| Crystal | Case | Method | Result |
|---|---|---|---|
| entrance-channel complex of the gas-phase Ga(C2H5)2(CH3O) + CH3OH → Ga(C2H5)(CH3O)2 + C2H6 protolysis | singlet | ωB97X-D3(BJ) | d(Ga–C) for the bond broken by the reaction 1.97 Å; gallium-carbon bond order from Mayer analysis for the bond that the reaction breaks 1.01; d(H–O) for the bond broken by the reaction 0.98 Å; hydrogen-oxygen bond order from Mayer analysis for the bond that the reaction breaks 0.89; distance between the Ga and O atoms that become bonded in the reaction 2.15 Å; Ga–O Mayer BO (bond made in the reaction) 0.35 |
| gas-phase ligand-exchange reaction Ga(C2H5)3 + In(CH3)3 → Ga(C2H5)2(CH3) + In(C2H5)(CH3)2 | - | ωB97X-D3(BJ) | distance between the newly bonded Ga and C atoms in the first product 1.97 Å; Mayer bond order (MBO) of the newly formed Ga–C bond in the first product 1.05; Hirshfeld charge of Ga in the first product 0.51 e; d(In–C) of the new bond in the second product 2.16 Å; BO_Mayer(In–C) of the new bond in product 2 0.97; partial atomic charge of indium in the second product (Hirshfeld method) 0.59 e |